HSE06 run on Pt4Rh4Ti3ScMg4 (space group P-42m, tetragonal) finished: electronic density of states near the Fermi level (within about 0.4 eV) = 0.397 states/eV per atom
r2SCAN run on Zn3Pt (space group Pm-3m, cubic), copper atom occupying a platinum lattice site (Cu_Pt), substituted fraction x = 1/8 finished: electronic density of states near the Fermi level (within about 0.4 eV) = 0.275 states/eV per atom
r2SCAN+rVV10 run on Pt9NbZr2 (space group P4/mmm, tetragonal), neutral platinum monovacancy (V_Pt) (site 3 of 4), periodic cell with 24 atoms (remark: doubtful: the average over energy may be far from the value at the Fermi level itself, and can even change the other way) finished: electronic density of states near the Fermi level (within about 0.4 eV) = 0.538 states/eV per atom
PBEsol run on Sn4Ge3Si5 (space group Pmm2, orthorhombic), neutral germanium monovacancy (V_Ge) (site 2 of 3), periodic cell with 24 atoms finished: electronic density of states near the Fermi level (within about 0.4 eV) = 0.244 states/eV per atom
LDA run on BiIn (space group P4/nmm, tetragonal), germanium atom occupying an indium lattice site (Ge_In), substituted fraction x = 1/16 finished: electronic density of states near the Fermi level (within about 0.4 eV) = 0.358 states/eV per atom
PBEsol run on ZnZrY (space group Cmcm, orthorhombic), hafnium atom occupying a zirconium lattice site (Hf_Zr), substituted fraction x = 1/12 finished: electronic density of states near the Fermi level (within about 0.4 eV) = 0.828 states/eV per atom
r2SCAN run on In4Ag3Ba (space group P4/mmm, tetragonal), neutral silver monovacancy (V_Ag) (8-fold site), periodic cell with 32 atoms finished: electronic density of states near the Fermi level (within about 0.4 eV) = 0.437 states/eV per atom
WC run on InTeS (space group Cmcm, orthorhombic), antimony atom occupying a tellurium lattice site (Sb_Te), substituted fraction x = 1/12 finished: electronic density of states near the Fermi level (within about 0.4 eV) = 0.203 states/eV per atom
HSE12s run on AlInAg2Pd2Zr2 (space group P-4m2, tetragonal), neutral indium monovacancy (V_In), periodic cell with 32 atoms finished: electronic density of states near the Fermi level (within about 0.4 eV) = 0.400 states/eV per atom
HSE06 run on AlCuPt2 (space group I4/mmm, tetragonal), tin atom occupying an aluminum lattice site (Sn_Al), substituted fraction x = 1/8 finished: electronic density of states near the Fermi level (within about 0.4 eV) = 0.189 states/eV per atom
HISS run on Cu4Au (space group Immm, orthorhombic), neutral copper monovacancy (V_Cu) (next to 4 Au and 8 Cu), periodic cell with 35 atoms finished: electronic density of states near the Fermi level (within about 0.4 eV) = 0.215 states/eV per atom
rMS-RPBEl run on TaSn2S3Se3 (space group P3m1) finished: electronic density of states near the Fermi level (within about 0.4 eV) = 0.227 states/eV per atom
MS1 run on Ni3PtCoFe3 (space group Fmmm, orthorhombic) finished: electronic density of states near the Fermi level (within about 0.4 eV) = 0.622 states/eV per atom, spin polarisation near the Fermi level = -47.91 %, maximum atom-resolved spin moment = 2.999 Bohr magnetons
r2SCAN run on Al4CuRh3 (space group Pmmm, orthorhombic) finished: electronic density of states near the Fermi level (within about 0.4 eV) = 0.347 states/eV per atom
HSE03 run on ZnIr6Ti5 (space group C2/m, monoclinic) finished: electronic density of states near the Fermi level (within about 0.4 eV) = 0.480 states/eV per atom
PBEsol run on Ta5W3 (space group P4/mmm), Zr substituting for Ta (site 3 of 3), 1 in 20 finished: electronic density of states near the Fermi level (within about 0.4 eV) = 0.927 states/eV per atom